amorphous In-Ga-Zn oxide (In:Ga:Zn = 5:1:3), O atom (of a hydroxyl; neighbours Zn at 2.10 Å (which has 5 O), In at 2.16 Å (6 O), In at 2.23 Å (5 O); H at 0.977 Å; 0.98 Å from the defect) at interstitial H (charge +1; as a hydroxyl; nearest metals Zn at 2.4 Å, Zn at 2.5 Å, Zn at 2.5 Å, In at 2.6 Å and In at 2.7 Å) by r²SCAN with half a core hole (remark: such values missed their lab check; a learned potential made the glass; the structure isn't a minimum in HSE06; includes a lasting rearrangement of the glass) => shift of the onset of the O K-edge absorption (relative to the same atom without the defect) 1.95 eV, shift of the centroid of the O K-edge absorption (relative to the same atom without the defect) 1.28 eV
In-Ga-Zn oxide (amorphous, 1:3:2 metal atomic ratio), O atom (bonded to 1 In, 1 Ga and 1 Zn; to 1 In, 1 Ga and 2 Zn without the defect; 2.70 Å from the defect) at interstitial H (charge +1; as a hydroxyl; nearest metals Ga at 2.3 Å, Zn at 2.4 Å, Zn at 2.4 Å, Ga at 2.7 Å and Zn at 2.7 Å) by DFT (r2SCAN) (remark: not checked against measurements; a learned potential made the glass; without the cell's charged background, about 0.2 eV higher per unit of positive charge; with the core hole its sign may differ) => initial-state O 1s binding-energy shift (relative to its element's mean in the defect-free film) -0.18 eV, initial-state O 1s binding-energy shift (relative to the same atom without the defect) -0.43 eV
non-passivated (11$\bar{2}$0) surface of 4H-SiC, Cl atom (in Cl3Si; bonded to Si; one of 2 alike) of reacted SiCl4 (split into Cl3Si (on C and Si) and Cl (on Si)), θ = 0.93 nm⁻² by PBEsol ΔSCF on r²SCAN+rVV10 geometries (remark: not checked against measurements; other products may be lower) => core-level Cl 2p3/2 binding-energy shift (relative to Cl bonded to Si in gaseous SiCl4) -1.09 eV
gaseous Ir(hfac)(C2H4)2, name: bis(ethylene)(hexafluoroacetylacetonato)iridium by G0W0@ωB97X-D3(BJ)//ωB97X-D3(BJ) (remark: not checked against measurements) => binding energy of occupied level 25 (counted from the highest, with levels of like energy grouped) 17.2 eV, binding energy of occupied level 26 (counted from the highest, with levels of like energy grouped) 17.7 eV, binding energy of occupied level 27 (counted from the highest, with levels of like energy grouped) 18.7 eV, binding energy of occupied level 28 (counted from the highest, with levels of like energy grouped) 18.7 eV, binding energy of occupied level 29 (counted from the highest, with levels of like energy grouped) 19.4 eV, binding energy of occupied level 30 (counted from the highest, with levels of like energy grouped) 19.8 eV
Ruddlesden-Popper Sr5Ti4O13 with 1 Hf for Ti in 2 formula units, stress-free, space group C2 by r²SCAN+rVV10 (remark: not checked against measurements) => mean bond length of Sr 2.707 Å, shortest bond of Sr 2.465 Å, effective coordination number of Sr 10.2, largest displacement of Sr from its ideal site 0.10 Å, mean bond length of Ti 1.955 Å, shortest bond of Ti 1.926 Å
Cu [Fm-3m], Ni-P pair (Ni on Cu's site and P on Cu's site), 108-site supercell by PBEsol on rescaled r²SCAN geometries (remark: the same calculation in r2SCAN missed its lab check on indium's pairs in Cu and Ag) => binding energy (of the most stable configuration found, positive if they attract) 0.147 eV
trigonal Ta$_2$C (tantalum hemicarbide) [P$\bar{3}$m1], interstitial oxygen (O$_{i}$) diffusion by PBEsol on rescaled r²SCAN geometries (remark: not checked against measurements) => migration barrier for diffusion in three dimensions (without zero-point energy) 4.48 eV, migration barrier for diffusion in three dimensions (with zero-point energy from r2SCAN) 4.46 eV
decomposition of adsorbed cyclic CH$_2$CH$_2$CH$_2$CH$_2$CH$_2$CH$_2$CHCH into adsorbed cyclic CH$_2$CH$_2$CH$_2$CHCH$_2$CH$_2$CHCH plus adsorbed H on θ-CuAl$_2$(101) with Al/Cu termination by RPBE//rev-vdW-DF2 => energy of the transition state relative to the gas-phase reactant 2.01 eV